First-principles data

DFT-HSE06 predicts that the (100) surface of Mg2Cd3Te5 (space group C2) (10.2 Å film) has an EA of 3.84 eV.

HSEsol predicts that Pb substituting for Nb (5-fold site) in γ-Nb4N3 (space group I4/mmm) (5% Pb) has a mean density of states in a window of roughly ±0.4 eV centred on EF of 0.301 states/eV per atom.

DFT-r2SCAN gives neutral Mg on the Pd site in trigonal Pd2PtY3Mg3 (space group P31m) (54-atom cell) an average outward relaxation of the first-neighbor shell around the defect of 0.123 Å and a maximum host-atom displacement of 0.148 Å.

DFT-HSE06 gives a neutral vacant In site in cubic NiInGe (space group F-43m) (24-atom cell, from the pure elements) (remark: doubtful: it includes the strain energy of another functional's geometry) an E_f of 2.03 eV.

DFT-PBEsol predicts that a neutral Xe interstitial in Ti2AlSn (space group P4/mmm) (32-atom cell, from the pure elements) has an E_f of 8.18 eV.

DFT-PBEsol gives a Bi-on-Al substitution (site 1 of 2) in rhombohedral Zr2Al4C5 (space group R-3m) (1 in 12) a substitutional energy of 3.60 eV.

DFT-HSE06 predicts that a P-on-Te substitution (site 3 of 3) in triclinic Sc5SiTe5 (space group P-1) (1 in 15) (remark: doubtful: it includes the strain energy of another functional's geometry) has a substitutional energy of 0.12 eV.

DFT-PBEsol predicts that Cr2InCl6 (space group P-31m) (remark: without LO-TO splitting) has a maximum zone-center phonon frequency (no LO-TO splitting) of 290 cm^-1.

mBEEF predicts that SnZr2MoS8 (space group C2/m) has a mean density of states in a window of roughly ±0.4 eV centred on EF of 0.371 states/eV per atom.

PET-OMAD-S (machine-learned potential) gives tetragonal GaAgPdPt (space group P4mm) a shear modulus (VRH average) of 54.81 GPa, a Hill-averaged Young's modulus of 147.7 GPa, a c11 of 242.6 GPa, a c12 of 108.4 GPa, a c13 of 136.4 GPa and a c33 of 204.2 GPa.

WC predicts that the (100) surface of orthorhombic BiSrLi (space group Pnma) (16.2 Å film) has an IP of 3.57 eV.

rVV10 gives La2PbI2 (space group P-3m1) a K0 of 24 GPa.